First-principles data

Ba2LaHfO6 [C2/m] by r2SCAN meta-GGA -> density of electronic states g(E) within roughly 0.4 eV on either side of the Fermi level 0.892 states/eV per atom
AlNiPdHf (11-20) [P-6m2, #187], film 6.2 angstroms in thickness by r2SCAN meta-GGA -> E<sub>surf</sub> 2.07 J/m^2